{"formula": "TaGa2", "sg": "I4/mmm", "case": "(112) surface", "xc": "r²SCAN", "remark": "perhaps lowered by a distortion", "surface energy per unit area [J/m²]": 0.83}
{"formula": "NaTiO(OH)3", "sg": "R-3", "case": "(10-14) surface", "xc": "r²SCAN", "surface energy per unit area [J/m²]": 0.35}
{"formula": "NiPtPb3", "sg": "Pmma", "case": "no spin", "xc": "r²SCAN", "average volume per atom [Å3/atom]": 22.9}
{"formula": "GaS", "sg": "C2/m, no. 12", "xc": "r2SCAN+rVV10", "net magnetization [μ_B/atom]": 0.00}
{"formula": "Hg5Cd12GeSe6S12", "sg": "Cm", "xc": "DD-r2SCANH with spin-orbit coupling", "calculated energy band gap [eV]": 1.15}
{"formula": "Hg11Te12", "sg": "P-42m, no. 111", "xc": "r2SCAN+rVV10", "shear elastic modulus [GPa]": 9, "Young's modulus E [GPa]": 25}
{"formula": "Zr2GeO6", "sg": "C2/c, no. 15", "case": "ion: Cu, by: interstitial, directions: 1", "xc": "r2SCAN (on a learned potential's structures, which DFT didn't relax again where its forces were small, with any size correction from that potential's own relaxations)", "interstitial Cu migration barrier along the lowest-energy path [eV]": 0.61}
{"formula": "CoNi2(110) slab", "sg": "Immm, no. 71", "xc": "r²SCAN", "work function φ [eV]": 4.99}
{"formula": "YZr2N3", "sg": "I4/mmm", "xc": "r²SCAN", "shear elastic modulus [GPa]": 159, "Young's modulus E [GPa]": 386}
{"formula": "Pt3Ag2Au3B", "sg": "P-62m", "xc": "r²SCAN", "enthalpy of formation [eV per atom]": -0.01}
{"formula": "NiAs-type PtSn(20-21) slab", "xc": "PBEsol", "work function φ [eV]": 4.55}
{"formula": "HfTa2Nb2W12Os2", "sg": "Cmmm", "case": "(100) surface", "xc": "r²SCAN", "work function φ [eV]": 3.00}
{"formula": "Ni2Al5Se2", "sg": "R-3m, no. 166", "xc": "r²SCAN", "calculated energy band gap [eV]": 0.00}
{"formula": "PbHfO3", "sg": "P21/c, no. 14", "xc": "r²SCAN", "ρ [g/cm3]": 9.48, "energy relative to competing phases [meV per atom]": 48, "cohesive energy (E_coh) [eV per atom]": 6.27}
{"formula": "BaCaAgIO6", "sg": "Cm, no. 8", "xc": "HSE06", "average volume per atom [Å3/atom]": 14.2}
{"formula": "Co10GaB3", "sg": "Fm-3m, no. 225", "xc": "r²SCAN", "enthalpy of formation [eV per atom]": -0.09}
{"formula": "GaGeIr2O8", "sg": "Immm, no. 71", "xc": "r²SCAN", "average volume per atom [Å3/atom]": 10.2}
{"formula": "CdGeO3 perovskite", "sg": "Pnma", "case": "(111) surface", "xc": "r²SCAN", "surface energy per unit area [J/m²]": 1.05}
{"formula": "CrVO4-type InPO4", "sg": "Cmcm", "xc": "HSE06", "electron complexity factor (HSE06)": 1, "m_e* (HSE06, lightest direction) [m_e]": 0.39, "maximum eigenvalue of the electron effective mass tensor at the HSE06 level [m_e]": 0.41, "assured HSE06 conduction-band complexity factor": 1, "assured DOS mass m_d* for electrons from HSE06 [m_e]": 0.39, "smallest vertical energy difference, up to 5 eV, between the electron band and the next band near the conduction band edge in HSE06 [eV]": 3.57}
{"formula": "Ba4Bi2Te(112) slab", "sg": "I-42d, no. 122", "xc": "r2SCAN+rVV10", "surface energy per unit area [J/m²]": 0.59}
{"formula": "W5Re2C7", "sg": "Amm2, no. 38", "xc": "r²SCAN", "average volume per atom [Å3/atom]": 10.3}
{"formula": "KSc3Zr2S6", "sg": "R-3m", "xc": "r²SCAN", "compression modulus [GPa]": 84}
{"formula": "RbNdF4", "sg": "R-3m, no. 166", "xc": "r2SCAN+U", "shear elastic modulus [GPa]": 26, "Young's modulus E [GPa]": 67}
{"formula": "rhombohedral LaAlO3", "measured": "formation enthalpy = -3588 kJ/mol for La2Al2O6 (298 K)", "xc": "HSE06", "enthalpy of formation [eV per atom]": -3.44}